DFT results

crystal & system & method & remark & net Bader charge of the aluminum atom under attack [e] & atoms-in-molecules (AIM) net charge of the leaving oxygen [e] \\
\hline
Al$_{2}$O$_{3}$ (amorphous) & reaction Al-O + HBr → Al-Br + H-O of one molecule with one Al-O bond, before the molecule arrives at one representative 1.79 Å Al–O bond, attacked Al coordinated by 4 O, leaving O by 3 Al at 125° and 134° to that bond & r2SCAN+rVV10 & a learned potential made the glass & 2.49 & -1.67 \\